MnPd3Pt4 (I4/mmm) / DFT-r2SCAN / B0 212 GPa
Mn3NiAs4 (P2/m) / DFT-r2SCAN / 3d-projected local density of states at the Fermi level per eV per manganese atom 0.61 / 3d-projected local density of states at the Fermi level per eV per nickel atom 0.84 / 4s-projected local density of states at the Fermi level per eV per arsenic atom 0.056 / 4p-projected local density of states at the Fermi level per eV per arsenic atom 0.40
Ba5Ge2Br2 (Cmce) / r²SCAN+rVV10 shifted to the HSE06 gap / static index of refraction (electronic only) 3.50 / ε∞ 12.2 / index of refraction at 589 nm 2.81 / zero-frequency electronic birefringence Δn(0) 0.456 / double refraction for 589 nm light 0.217 / threshold energy for direct absorption of 1 per micrometer 0.53 eV
Ba4 Ga1 Sn3 (Pmm2, no. 25) / DFT-r2SCAN / net magnetization 0.06 μB per atom
Au2 In1 Sr1 (R-3m, no. 166) / DFT-r2SCAN / N(EF) with SOC 0.43 per eV per atom
Br3 Fr2 Rb1 (P-3m1, no. 164) / r²SCAN+rVV10 / ab-plane hole mass 6.5 mₑ / c-axis hole effective mass 4.8 mₑ
Mg1 Pd3 Pt2 (P2_1/m, no. 11) / DFT-r2SCAN / L* (CIELAB colour) 85 / a* value 1 / yellowness (b*) 4 / chroma C* 4
Mg2CoGa (P63/mmc) / DFT-r2SCAN (remark: metallic, and in good metals electrons carry most of the heat) / bulk-to-shear modulus ratio 1.72 / vl 5.29 km s⁻¹ / transverse sound velocity 3.03 km s⁻¹ / Debye velocity 3.37 km s⁻¹ / Debye temperature 392 K / minimum lattice thermal conductivity 0.97 W/(m·K)
Ag1 Cl6 Cs2 Ho1 (Fm-3m, no. 225) / r²SCAN+rVV10 shifted to the HSE06 gap (remark: 4f levels left out) / static index of refraction (electronic only) 1.74 / ε∞ 3.04 / index of refraction at 589 nm 1.77 / V-number 42 / threshold energy for direct absorption of 1 per micrometer 5.86 eV / computed optical absorption onset relative to Eg 0.53 eV
Co2 Fe1 Ga4 Mn1 (C2/m, no. 12) / DFT-r2SCAN / Drude plasma frequency 2.59 eV / √⟨v_F²⟩ 3.33 ×10⁵ m/s / ρ0 × λ 26.1 ×10⁻¹⁶ Ω m² / lowest plasma frequency ωp 2.09 eV / maximum plasma energy ħω_p 3.13 eV / ρ × λ (best axis) 17.9 ×10⁻¹⁶ Ω m²
Br7 I1 Sc3 (Cm, no. 8) / r²SCAN+rVV10 / N(EF) with SOC 0.40 per eV per atom
Ag1 Ba2 Ir3 Sn4 (P-4m2, no. 115) / DFT-r2SCAN / interband part of Im ε(ω) at a photon energy of 0.5 eV 84 / interband part of Im ε(ω) at a photon energy of 0.75 eV 48 / interband part of Im ε(ω) at a photon energy of 1 eV 31 / interband part of Im ε(ω) at a photon energy of 1.25 eV 25 / interband part of Im ε(ω) at a photon energy of 1.5 eV 17 / interband part of Im ε(ω) at a photon energy of 2 eV 12
As2 Ca2 Mn1 (Cmc2_1, no. 36) / DFT-r2SCAN / max. atomic-sphere spin moment ms 4.04 Bohr magnetons / energy change from the most favourable altermagnetic order to the most favourable competing order -58 meV per magnetic atom
Pd5Bi (C2/m) / DFT-r2SCAN / interband part of Im ε(ω) at a photon energy of 0.5 eV 92 / interband part of Im ε(ω) at a photon energy of 0.75 eV 77 / interband part of Im ε(ω) at a photon energy of 1 eV 58 / interband part of Im ε(ω) at a photon energy of 1.25 eV 42 / interband part of Im ε(ω) at a photon energy of 1.5 eV 31 / interband part of Im ε(ω) at a photon energy of 2 eV 20
Ba1 La1 Li1 Te3 (Cmcm, no. 63) / r²SCAN+rVV10 / hole effective mass along the b axis 0.77 mₑ / mh* (∥ a) 1.1 mₑ / c-axis hole effective mass 1.2 mₑ
F6 Li1 Rh1 Zn1 (P4_2nm, no. 102) / DFT-r2SCAN / average Bader volume of Li 2.9 Å3 / average Bader volume of Zn 8.6 Å3 / average Bader volume of Rh 12.0 Å3 / average Bader volume of F 12.8 Å3
Cs2 F6 K1 La1 (P2_1/c, no. 14) / DFT-HSE06 / computed direct band gap 8.36 eV / computed electronic band gap Eg with SOC included 8.31 eV
MgHfRhPd (F-43m) / DFT-r2SCAN / Hf 5d PDOS per atom integrated over occupied states 3.0 / hafnium 5d band centre (filled states only, Fermi level at zero) -3.02 eV / Rh 4d PDOS per atom integrated over occupied states 8.5 / rhodium 4d band centre (filled states only, Fermi level at zero) -2.84 eV / Pd 4d PDOS per atom integrated over occupied states 9.3 / palladium 4d band centre (filled states only, Fermi level at zero) -4.00 eV
Ag1 Au1 Ba4 (C2/c, no. 15) / r²SCAN+rVV10 / average Bader volume of Ba 48.5 Å3 / average Bader volume of Ag 49.7 Å3 / average Bader volume of Au 49.2 Å3
Ca2 O8 Pa1 Pu1 (Cmmm, no. 65) / DFT-r2SCAN / NN Pu–O separation 1.89 angstrom / NN Pa–O separation 2.00 angstrom / NN Ca–O separation 2.30 angstrom
CrCmTeO6 (P-31c) / r²SCAN+U / V/N 12.9 A^3/atom
Ca2 La3 Te6 Y1 (C2/m, no. 12) / r²SCAN+rVV10 / NN Y–Te separation 3.09 angstrom / NN Ca–Te separation 3.12 angstrom / NN La–Te separation 3.23 angstrom
As3 Ba2 Br1 O6 (P2_1/m, no. 11) / r²SCAN shifted to the HSE06 gap / refractive index n for 589 nm light polarised at 47° to the c axis 1.85 / n(589 nm) at 30° from the a axis 1.90 / n (E ∥ b, λ = 589 nm) 1.91
Au1 Ca4 Sn3 (P4/mmm, no. 123) / DFT-r2SCAN / elastic constant C11 76.6 GPa / elastic constant C12 23.4 GPa / elastic constant C13 31.5 GPa / elastic constant C33 90.7 GPa / elastic constant C44 28.5 GPa / elastic constant C66 22.8 GPa